Simulation summary

[transition-state theory on r2SCAN+rVV10] methylated amorphous SiO2 (a model of SiOCH), with 2.8 Si-CH3 and 1.4 OH per nm², reaction O-H* + PCl3 → O-PCl2* + HCl, 1.45 nm² cell, gas at 10 Pa (remark: not checked against measurements; one patch of a glass that a learned potential made; the slab may have a lower form): kB T² d ln k_des/dT for the gaseous product at 250 °C = 0.19 eV, log10(A_des / s⁻¹) for the gaseous product at 250 °C = 14.0, log10 of the first-order rate constant for desorption of the gaseous product in s⁻¹ at 250 °C = 12.2
[detailed balance with unit sticking on r2SCAN+rVV10//rev-vdW-DF2] Al(C2H5)2(acac) adsorbed on Al/Co-terminated CoAl(110), acac: acetylacetonate (remark: the same calculation in rev-vdW-DF2 missed its lab check on binding energies; the program warned about an electronic state; the slab's lower magnetic state isn't used): log10 k_des(200 °C) in s⁻¹ = -2.5, log10 k_des(300 °C) in s⁻¹ = 1.7, log10 k_des(400 °C) in s⁻¹ = 4.5
[r2SCAN ΔSCF] amorphous In-Ga-Zn oxide (In:Ga:Zn = 10:1:1), O atom (neighbours Zn at 2.02 Å (which has 5 O), In at 2.12 Å (5 O), In at 2.19 Å (6 O), In at 2.23 Å (6 O); 2.54 Å from the defect) at an O vacancy (charge 0; the missing O was bonded to 4 In; nearest metals In at 1.7 Å, In at 2.3 Å, In at 2.6 Å, In at 2.7 Å and Ga at 3.4 Å) (remark: not checked against measurements; a learned potential made the glass; it may ionize in a larger cell): core-electron binding energy shift ΔCEBE of O 1s from the O mean in the defect-free film = -0.29 eV
[PBEsol] diffusion of hydrogen along the Σ3 (111)[1-10] symmetrical tilt grain boundary in body-centered cubic molybdenum (remark: the same calculation in r2SCAN missed its lab check): substitutional hydrogen energy relative to the most stable hydrogen state there = 1.04 eV, interstitial H energy relative to the most stable H site there = 0.00 eV